Sn3S2Se4 [C2/m], sheet, 1 layer by PET-OMat-S+D3(BJ) (machine-learned potential) => formation energy -0.34 eV per atom
In₃GaSe₃S [P3m1, trigonal], neutral S-on-Se antisite defect (site 3 of 3), 32-atom cell by PBE+D3(BJ) => theoretical widest gap in the density of states around EF 0.418 eV, theoretical energy gap between occupied and unoccupied states 0.418 eV
ZrSnS₄ [Imma, orthorhombic] by PBEsol => atomic volume 23.1 Å3/atom
GeSiC [P3m1], (11-20) surface, 5.0 Å film by PBE (remark: doubtful: it includes the strain energy of another functional's geometry) => γ_surf 1.10 J/m^2